RPBE predicts that H diffusion along the coincidence interface of Rh(111) with bcc Ta(110) (coincidence lattice with 6:5 surface cells, θ = 19.5°, ε(Ta) = -0.4%, -2.4%) (remark: the same calculation in r2SCAN missed its lab check; an idealized interface; the defect probably lies lower away from the interface) has a migration barrier of the interstitial H (along [-101]) of 0.41 eV and a migration barrier of the interstitial H (along [1-21]) of 0.41 eV.
r2SCAN meta-GGA gives H diffusion along the Σ13 (31-40)[0001] symmetric tilt grain boundary in hcp Ru (remark: this method missed its lab check) a migration barrier of the interstitial H (along [0001]) of 0.21 eV and a migration barrier of the interstitial H (along [5-720]) of 0.76 eV.
DFT (PBEsol) predicts that H diffusion along the coincidence interface of Rh(111) with N-terminated WC-type TaN(0001) (lattices matched 16:13 by surface cells, in-plane rotation 13.9°, TaN lattice strained to fit by 1.5% and 1.5%) (remark: the same calculation in r2SCAN missed its lab check; an idealized interface) has a migration barrier of the interstitial H (along [-101]) of 0.41 eV and a migration barrier of the interstitial H (along [1-21]) of 0.41 eV.